DFT results

Within DFT-r2SCAN, a neutral missing aluminum atom (next to 2 As and 2 Sb) in ordered In0.6Al0.4As0.2Sb0.8 [Imm2] (30-atom cell) is found to have an average nearest-neighbor outward relaxation at the defect site of -0.034 Å and a largest displacement magnitude among host-lattice atoms of 0.201 Å.
Within DFT-r2SCAN, zirconium-site chromium in rock-salt ZrN (6.25% Cr) is found to have a length of lattice vector a of 4.566 Å, a ⟨d⟩ from the doped site to its 6 NNs of 2.199 Å and a relative change in mean atomic volume of -1.318 %.
Copper-site bismuth (site 2 of 2) in famatinite-type Cu3SbSe4 (1 in 24) was studied in r2SCAN+D4+SOC, where its average DOS within approximately ±0.4 eV of the Fermi level equals 0.362 states/eV per atom.
Within MACE-MPA-0 (machine-learned potential), NaLi4NBr2 [R-3m] is found to have a bulk modulus B of 36 GPa.
The (10-10) surface of YNb2B6 [P6/mmm] (4.7 Å film) was studied in DFT-r2SCAN, where its theoretical bandgap equals 0.00 eV.
Within DFT-HSE06, RbBrF [I4/mmm] is found to have an isotropic shear modulus μ (Hill approximation) of 7.16 GPa, a Hill-averaged Young's modulus of 19.09 GPa, an elastic stiffness coefficient c11 of 30.19 GPa, an elastic stiffness coefficient c12 of 10.54 GPa, an elastic stiffness coefficient c13 of 10.68 GPa and an elastic stiffness coefficient c33 of 52.32 GPa.
TiV5 (110) [C2/m] (14.5 Å film) was studied in PET-OMat-S (machine-learned potential), where its E_surf equals 2.30 J/m^2.
Neutral tellurium on the antimony site in SbTe5 [P2/m] (48-atom cell, Sb-rich) was studied in DFT-HSE06 (remark: doubtful: it includes the strain energy of another functional's geometry), where its energy of formation equals -0.02 eV.